{"formula": "CuAsSe", "sg": "Pnma, orthorhombic", "xc": "HSE06 with spin-orbit coupling", "theoretical band gap [eV]": 0.09}
{"formula": "2H-GaS", "xc": "r2SCAN meta-GGA", "shear modulus G [GPa]": 17, "modulus of elasticity [GPa]": 42}
{"formula": "Cs3CuSi4", "sg": "Pmmn, orthorhombic", "xc": "HSE06 hybrid DFT", "theoretical band gap [eV]": 1.61}
{"formula": "HgW2Se4", "sg": "P-3m1, trigonal", "case": "temperature: 600, bands: hse06, carriers: electrons, doping: 19", "xc": "strained cells' levels (r2SCAN, without spin-orbit coupling)", "electron DP constant [eV]": 1.9}
{"formula": "half-Heusler TaCoSn", "xc": "r2SCAN+rVV10", "shear modulus G [GPa]": 98, "modulus of elasticity [GPa]": 249}
{"formula": "Sr3LaGe4O12", "sg": "Im-3m, cubic", "xc": "r2SCAN meta-GGA", "ΔEf [eV per atom]": -2.48}
{"formula": "c-Hf3N4", "measured": "band gap 1.8 eV (cubic (c-Hf3N4))", "xc": "HSE06 hybrid DFT", "theoretical minimum vertical gap between the valence and conduction bands [eV]": 1.95, "theoretical E_gap with SO coupling [eV]": 1.83}
{"formula": "(0001)-oriented Ca2BeSiF2 surface", "sg": "P63/mmc, hexagonal", "xc": "r2SCAN meta-GGA", "ionization potential (IP) [eV]": 2.28}
{"formula": "Ti3Ru3AsP2", "sg": "P-62m, hexagonal", "xc": "r2SCAN+rVV10", "shear modulus G [GPa]": 108, "modulus of elasticity [GPa]": 280}
{"formula": "rhombohedral BiAlO3", "xc": "HSE06 hybrid DFT", "theoretical minimum vertical gap between the valence and conduction bands [eV]": 4.14, "theoretical E_gap with SO coupling [eV]": 3.71}
{"formula": "baddeleyite-type TiO2", "measured": "TiO2 (rutile, P42/mnm): electronic permittivity 7.37 (weighted mean over directions)", "xc": "HSE06, on the structure from r2SCANh", "ε∞ (HSE06)": 6.10}
{"formula": "MgNi3O7", "sg": "P63, hexagonal", "xc": "r2SCAN meta-GGA", "phonon thermal conductivity κph in the direction where it is highest, from the Boltzmann equation with r2SCAN at 300 K [W/m-K]": 24.87}
{"formula": "Ba2CaSb2", "sg": "Pnma, orthorhombic", "case": "temperature: 300", "xc": "Boltzmann equation in PET-MAD, on a structure that the potential relaxed and DFT didn't", "average lattice thermal conductivity at 300 K from the Boltzmann transport equation with a machine-learned potential [W/m-K]": 0.46, "lattice thermal conductivity (LTC) along the highest-LTC direction, MLFF-based BTE, 300 K [W/m-K]": 0.57, "κL along the lowest-κ direction at 300 K (MLIP, BTE) [W/m-K]": 0.36, "ratio of largest to smallest principal lattice thermal conductivity at 300 K from the phonon Boltzmann equation with a machine-learnt potential": 1.59, "mean lattice contribution to the thermal conductivity at 300 K with all elements monoisotopic (Boltzmann equation, machine-learnt potential) [W/m-K]": 0.47, "average phonon linewidth-to-frequency ratio at 300 K from the Boltzmann transport equation with a machine-learned interatomic potential [%]": 5.20}
{"formula": "LiMgAl6", "sg": "Fm-3m, cubic", "xc": "DFT (PBEsol)", "calculated density [g/cc]": 2.39, "energy relative to competing phases [meV per atom]": 11, "total DOS at the Fermi energy [per eV per atom]": 0.38}
{"formula": "Mg2ZnSb2", "sg": "I41/acd, tetragonal", "case": "temperature: 300", "xc": "Boltzmann equation in PET-MAD, on a structure that the potential relaxed and DFT didn't", "relative coherence contribution to the lattice thermal conductivity at 300 K (BTE, machine-learned potential) [%]": 22.50, "proportion of heat-carrying phonon scattering due to 4-phonon interactions at 300 K (Peierls-Boltzmann equation, machine-learning force field) [%]": 7.3, "κ-weighted median phonon MFP (MLIP, BTE, 300 K) [nm]": 63.7, "MLIP lattice thermal conductivity in the a direction at 300 K from the phonon BTE [W/m-K]": 1.34, "lattice thermal conductivity along the b axis at 300 K from the Boltzmann transport equation with a machine-learning potential [W/m-K]": 1.34, "c-axis κ_lat at 300 K from Boltzmann transport with a machine-learned force field [W/m-K]": 1.17}
{"formula": "K6GeO4(SO4)", "sg": "P21", "xc": "HSE06 hybrid DFT", "theoretical minimum vertical gap between the valence and conduction bands [eV]": 4.67, "calculated density [g/cc]": 2.72, "energy relative to competing phases [meV per atom]": 11}
{"formula": "Ti3ZnO", "sg": "Cmcm, orthorhombic", "xc": "anisotropic Eliashberg theory in r2SCAN", "superconducting transition temperature from anisotropic Eliashberg theory in r2SCAN, including any correction for spin-orbit coupling [K]": 0.6}
{"formula": "Au2SbAsTe2", "sg": "P21/c, monoclinic", "case": "temperature: 600, bands: hse06, carriers: electrons, doping: 19", "xc": "strained cells' levels (r2SCAN, without spin-orbit coupling)", "electron DP constant [eV]": 2.2}
{"formula": "(20-1)-oriented CaV4O11 surface", "sg": "C2/m, monoclinic", "xc": "r2SCAN meta-GGA", "specific surface energy [J m-2]": 0.39}
{"formula": "LaCuO2", "sg": "P63/mmc, hexagonal", "measured": "LaCuO2 (delafossite, R-3m): bulk modulus 154 GPa (powder, 298 K, 3rd-order Birch-Murnaghan fit, high-pressure XRD)", "xc": "r2SCAN, Reuss's bound at 300 K", "bulk modulus in the Reuss approximation at T = 300 K from the r2SCAN meta-GGA [GPa]": 105.1}
{"formula": "K2OsO4", "sg": "Amm2", "xc": "r2SCAN+rVV10", "net spin moment [Bohr magnetons per atom]": 0.00}
{"formula": "Cu2HgSiTe2S2", "sg": "C2, monoclinic", "xc": "HSE06 with spin-orbit coupling", "fraction of the CBM spin texture along a single axis (HSE06) [%]": 82, "spin splitting at the bottom of the conduction band with the HSE06 hybrid functional [meV]": 0.000, "HSE06+SOC band gap [eV]": 0.95, "uniaxial share of the spin texture around the valence band maximum, calculated with HSE06 [%]": 98, "VBM spin splitting (HSE06) [meV]": 0.000, "HSE06 k-linear spin-splitting coefficient at the VBM [eV Å]": 0.32}
{"formula": "(301)-oriented Ta13Nb2 surface", "sg": "P42/mnm, tetragonal", "xc": "r2SCAN meta-GGA", "work function φ [eV]": 3.86}
{"formula": "(310)-oriented spinel MgAl2S4 surface", "xc": "r2SCAN meta-GGA", "specific surface energy [J m-2]": 0.60}
{"formula": "AgInTe2", "sg": "Pna21, orthorhombic", "measured": "AgInTe2 (I-42d): formation enthalpy -123 kJ/mol", "xc": "r2SCAN+rVV10", "ΔEf [eV per atom]": -0.32}
{"formula": "ScTaCo2Bi2", "sg": "I-42d", "xc": "Meep, on r2SCAN with the gap of HSE06", "polarization extinction ratio (PER) of the wire grid at 365 nm [dB]": 40.8, "wire-grid transmission for the passed polarisation at 365 nm [%]": 63}
{"formula": "TaFeAs", "sg": "F-43m, cubic", "case": "temperature: 300", "xc": "Boltzmann equation in PET-MAD, on a structure that the potential relaxed and DFT didn't", "average lattice thermal conductivity at 300 K from the Boltzmann transport equation with a machine-learned potential [W/m-K]": 23.18, "lattice thermal conductivity (LTC) along the highest-LTC direction, MLFF-based BTE, 300 K [W/m-K]": 23.18, "κL along the lowest-κ direction at 300 K (MLIP, BTE) [W/m-K]": 23.18, "ratio of largest to smallest principal lattice thermal conductivity at 300 K from the phonon Boltzmann equation with a machine-learnt potential": 1.00, "mean lattice contribution to the thermal conductivity at 300 K with all elements monoisotopic (Boltzmann equation, machine-learnt potential) [W/m-K]": 23.26, "average phonon linewidth-to-frequency ratio at 300 K from the Boltzmann transport equation with a machine-learned interatomic potential [%]": 0.50}
{"formula": "Sr2HgTaO6", "sg": "P-1", "case": "(100) surface", "xc": "r2SCAN+D3", "specific surface energy [J m-2]": 0.96}
{"formula": "Mn2Ru4N", "sg": "P-3m1, trigonal", "xc": "r2SCAN meta-GGA", "shear modulus G [GPa]": 149, "modulus of elasticity [GPa]": 370}
{"formula": "Ti4GeB4N", "sg": "R-3m, rhombohedral", "xc": "DFT (PBEsol)", "shear modulus G [GPa]": 184, "modulus of elasticity [GPa]": 433}
{"formula": "WMoO6", "sg": "Pc, monoclinic", "xc": "HSE06 hybrid DFT", "theoretical minimum vertical gap between the valence and conduction bands [eV]": 3.07}
{"formula": "Li2Sc2CO2", "sg": "R-3m, rhombohedral", "xc": "DFT (PBEsol)", "theoretical band gap [eV]": 0.53}